Computed values

SrBaNI (No. 187) by PET-OMat-S (machine-learned potential) => ΔHf -1.12 eV atom⁻¹